{"formula": "single Cl dopant replacing a host atom 4.0 Å under the Rh(110) surface", "xc": "r²SCAN+rVV10 on rescaled rev-vdW-DF2 geometries", "remark": "the same calculation in rev-vdW-DF2 missed its lab check on pure metals", "E_f(Cl_Rh) vs. HCl(g) − 0.5 H2(g) and solid Rh [eV]": 3.45, "E_seg (vs. equivalent site 5.2 Å deep, negative when this site is preferred) [eV]": -0.01}
{"formula": "N substituting for one Mo atom at a depth of 4.6 Å in Si-terminated hexagonal MoSi2(10-11)", "case": "N relaxes off the site", "xc": "rev-vdW-DF2", "remark": "this method missed its lab check on pure metals", "substitutional incorporation energy (N source: gaseous NH3 minus 3/2 H2, Mo sink: crystalline Mo) [eV]": 4.25}
{"formula": "O in place of one Pt atom in the top plane of the Pt(111) surface", "case": "O relaxes off the site", "xc": "RPBE on rescaled rev-vdW-DF2 geometries", "remark": "the same calculation in rev-vdW-DF2 missed its lab check on pure metals; metastable, as the impurity lies lower away from the site", "energy to replace one platinum atom with oxygen, using gaseous H2O minus H2 as the source and solid platinum as the sink [eV]": 2.21, "E_seg (vs. equivalent site 4.6 Å deep, negative when this site is preferred) [eV]": -1.39}
{"formula": "amorphous Ta36Si14N50 with one Ta atom replaced by Mg", "case": "mean over sites", "xc": "PBEsol on r²SCAN geometries", "remark": "not checked against measurements; a learned potential made the glass; only 1 site gave a value", "ΔE_sub, reference: bulk Mg, bulk Ta [eV]": 0.22}
{"formula": "single B-for-Ni substitution 1.7 Å under the mixed Ni–Si termination of NiSi(111)", "case": "axes b < a < c, B relaxes off the site", "xc": "RPBE on rescaled rev-vdW-DF2 geometries", "remark": "the same calculation in rev-vdW-DF2 missed its lab check on pure metals", "E_f(B_Ni) vs. BH3(g) − 3/2 H2(g) and FM solid Ni [eV]": 0.81, "E_seg (vs. equivalent site 4.0 Å deep, negative when this site is preferred) [eV]": -0.89}
{"formula": "Ru in place of one Mo atom 2.3 Å below the stepped Mo(321) surface", "xc": "r²SCAN+rVV10 on rescaled rev-vdW-DF2 geometries", "remark": "the same calculation in rev-vdW-DF2 missed its lab check on pure metals", "ΔE_sub (Ru from Ru(s), Mo to Mo(s)) [eV]": 0.80, "E_seg (vs. equivalent site 4.0 Å deep, negative when this site is preferred) [eV]": 0.26}
{"formula": "Sc-terminated ScSi(010) slab with one Cu atom substituted for Sc in its uppermost atomic plane", "case": "axes c < a < b", "xc": "r²SCAN+rVV10 on rescaled rev-vdW-DF2 geometries", "remark": "the same calculation in rev-vdW-DF2 missed its lab check on pure metals", "ΔE_sub (Cu from Cu(s), Sc to Sc(s)) [eV]": 2.02}
{"formula": "single Ni_Si defect 3.2 Å beneath the Si-terminated Mo3Si(110) surface", "xc": "RPBE on rescaled rev-vdW-DF2 geometries", "remark": "the same calculation in rev-vdW-DF2 missed its lab check on pure metals", "Ni-for-Si replacement energy (reference states: ferromagnetic solid for Ni, elemental solid for Si) [eV]": 1.06}